formula	case	functional	remark	result
missing O atom near the interface of amorphous HfO$_2$ with amorphous InGaZn$_4$O$_7$	at a depth of 1.8 Å in amorphous InGaZn$_4$O$_7$ from interface 1	HSE	one site in one model; one charge is only metastable; the glass itself may hold the carrier; a lower structure may be missing; this method missed its lab check	(+2/0) charge transition level above the VBM of amorphous InGaZn$_4$O$_7$ 3.13 eV
C on O's site with added H near the interface of amorphous Al2O3 on amorphous InGaZn4O7	0.3 Å into the amorphous Al2O3 from interface 1	r²SCAN	one site in one model; a metastable level in HSE06; the same calculation in HSE06 missed its lab check	(+2/+1) charge transition level above the VBM of amorphous InGaZn$_4$O$_7$ 0.51 eV; (0/-1) charge transition level above the VBM of amorphous InGaZn$_4$O$_7$ 1.03 eV